Compound	Symmetry	Functional	ε_1 at 633 nm	Imaginary permittivity ε″ at 633 nm
ZnGa15	#187	r²SCAN	-48	29
LiCu2Se2	P-3m1	r²SCAN	2.6	0.99
Ni2ZnSn	#225	r²SCAN	3.0	8.7
ScAuZnGa	F-43m	r²SCAN	-9.9	20
YHfSi	#129	r²SCAN	8.0	16
V2Rh3Ir3	#47	r²SCAN	-1.8	59
ScNb2Mn3	#123	r²SCAN	2.0	20
Th2CuSi3	#187	r²SCAN	0.24	26
Mg5Zn2Al	#194	r²SCAN	-31	44
CaYPd8B2	#191	r²SCAN	-7.4	20
Ba3Ir4Ge4	#217	r²SCAN	5.6	14
TiPd3	P63/mmc	r²SCAN	1.4	39
ScIr2Al	#225	r²SCAN	-1.6	31
BaLaPd2Sb2	P-3m1	r2SCAN+rVV10	0.27	12
Rh2FeAl	#225	r²SCAN	11	24
LaPtCu4	F-43m	r²SCAN	-0.73	15